First-principles data

1. MgSnO2 [I4mm], -0.5% biaxial strain in the (100) plane: PET-OMat-S+D3(BJ) (machine-learned potential) (remark: without LO-TO splitting) maximum zone-center phonon frequency (no LO-TO splitting) 570 cm⁻¹
2. tetragonal CsRb3Te2 [P-4m2, no. 115]: SevenNet-l3i5+D3(BJ) (machine-learned potential) (remark: without LO-TO splitting) maximum zone-center phonon frequency (no LO-TO splitting) 83 cm⁻¹